Computed values

alpha-Al2O3 (R-3c), interstitial Zn, charge +2 by r2SCAN => distance between Zn and its 6 nearest O neighbours 1.99 Å, Zn–O bond-stretching force constant (6 nearest O neighbours) 6.7 eV/Å², distance between Zn and its 2 nearest Al neighbours 2.26 Å, Zn–Al bond-stretching force constant (2 nearest Al neighbours) 10.3 eV/Å²
monoclinic ZrO2 (P21/c), Zn on Zr's site, charge -2 by PBEsol => shortest Zn–O interatomic distance 2.00 Å, bond-stretching force constant k between Zn and its nearest O neighbor 4.1 eV/Å², d(Zn–O) for the 2nd closest O atom 2.05 Å, k_stretch(Zn–O) for the 2nd closest O atom to Zn 2.1 eV/Å², separation between zinc and its 3rd closest neighbouring oxygen atom 2.15 Å, spring constant for stretching between zinc and the 3rd closest oxygen atom 0.2 eV/Å²
bixbyite In₂O₃, Zn incorporated on the In sublattice (Zn_In), C2-symmetric In site, charge -1 by r2SCAN => distance between Zn and its 2 nearest O neighbours 2.08 Å, Zn–O bond-stretching force constant (2 nearest O neighbours) 2.1 eV/Å², zinc–oxygen separation for the 3rd to 4th closest neighbouring oxygen atoms 2.21 Å, Zn–O stretching force constant for the 3rd to 4th nearest O atoms -0.1 eV/Å², interatomic distance r between Zn and its 5th–6th closest O atoms 2.25 Å, radial spring constant between zinc and the 5th to 6th closest oxygen atoms -0.1 eV/Å²
MgO (Fm-3m), interstitial Zn, charge +2 by HSE06 => distance between Zn and its 4 nearest O neighbours 1.87 Å, Zn–O bond-stretching force constant (4 nearest O neighbours) 12.9 eV/Å², distance between Zn and its 4 nearest Mg neighbours 2.25 Å, Zn–Mg bond-stretching force constant (4 nearest Mg neighbours) 9.2 eV/Å²